First-principles data

Al in place of Hf in the a-HfO₂ stack between TiN(001) electrodes, with an added 5.2 O/nm², 5.6 Å from the electrode's outer plane at interface 1, in the amorphous HfO2, at a site bonded to 7 O, 8.6×10¹³ per cm² / LAK (remark: one site in one model; includes a wider rearrangement of the stack; not checked against measurements) / formation energy at the Fermi level of the electrode, with fcc Al and hcp Hf as reservoirs: 2.21 eV
Cl on O's site in a stack of monoclinic ZrO₂(010) between TiN(001) electrodes, 2.3 Å from the electrode's outer plane at interface 1, at a site bonded to 1 Ti + 2 Zr, 9.2×10¹³ per cm² / r2SCAN (remark: one site in one model; includes another atom's leaving its site; not checked against measurements) / formation energy with the electron reservoir at the electrode Fermi level and Cl₂ and O₂ molecules as the atomic reservoirs: 4.33 eV
interstitial O in a stack of orthorhombic Hf0.5Zr0.5O2 between TiN(111) electrodes, 1.4 Å from the electrode's outer plane at interface 1, 6.3×10¹³ per cm² / LAK (remark: one site in one model; not checked against measurements) / ΔE_f at the gate-electrode Fermi level, O₂ molecules as reference: -5.84 eV
Al on Hf's site in a stack of monoclinic HfO₂(001) between Ti₃AlC(001) electrodes, 5.2 Å from the electrode's outer plane at interface 1, in the monoclinic HfO2, at a site bonded to 7 O, 7.5×10¹³ per cm² / HSE06 (remark: one site in one model; run without spin; a hybrid's energy for a metal is a doubtful reference; not checked against measurements) / formation energy at the Fermi level of the electrode, with fcc Al and hcp Hf as reservoirs: 1.37 eV
F on O's site in a stack of amorphous SiO2 between Ru(0001) electrodes with 1.1 more O per nm², 2.4 Å from the electrode's outer plane at interface 1, at a site bonded to 1 Ru + 1 Si, 10.5×10¹³ per cm² / PBEsol (remark: one site in one model; not checked against measurements) / formation energy with the electron reservoir at the electrode Fermi level and F₂ and O₂ molecules as the atomic reservoirs: -0.51 eV
interstitial N in a stack of amorphous Al2O3 between Mo(110) electrodes, 1.3 Å from the electrode's outer plane at interface 1, 8.9×10¹³ per cm² / HSE06 (remark: one site in one model; not checked against measurements) / ΔE_f at the gate-electrode Fermi level, N₂ molecules as reference: -1.52 eV
interstitial N in a stack of orthorhombic Hf0.5Zr0.5O2 between W(001) electrodes with 6.0 more O per nm², in the electrode's outer plane at interface 1, 7.5×10¹³ per cm² / r2SCAN (remark: one site in one model; not checked against measurements) / ΔE_f at the gate-electrode Fermi level, N₂ molecules as reference: -1.73 eV
Si on Hf's site in a stack of amorphous HfO2 between TaN(001) electrodes with 4.8 more O per nm², 3.0 Å from the electrode's outer plane at interface 1, at a site bonded to 1 N + 6 O, 8.0×10¹³ per cm² / PBEsol (remark: one site in one model; includes a wider rearrangement of the stack; not checked against measurements) / formation energy with the Fermi level aligned to that of the electrode, using Si and hcp Hf as reference states: 3.06 eV
N replacing O in the Mo(110)/m-HfO₂(010)/Mo(110) MIM stack, 9.7 Å from the electrode's outer plane at interface 1, in the monoclinic HfO2, at a site bonded to 3 Hf, 9.4×10¹³ per cm² / HSE06 (remark: one site in one model; not checked against measurements) / formation energy with the electron reservoir at the electrode Fermi level and N₂ and O₂ molecules as the atomic reservoirs: 3.59 eV
an O vacancy in a stack of amorphous HfO2 and amorphous SiO2 between TiN(001) electrodes with 1.7 more O per nm², 2.0 Å from the electrode's outer plane at interface 2 (with the amorphous SiO2), at a site bonded to 1 Si + 1 Ti, 8.6×10¹³ per cm² / r2SCAN (remark: one site in one model; not checked against measurements) / ΔE_f at the gate-electrode Fermi level, O₂ molecules as reference: 5.69 eV / reaction energy for O scavenging from this site by the electrode, interstitial incorporation in its interior (negative = exothermic): 7.22 eV / energy cost of moving oxygen from this site into an existing nitrogen vacancy in the electrode (negative when favourable): 1.11 eV / relocation energy of oxygen from this site to the nearest interface (negative if favorable): 3.14 eV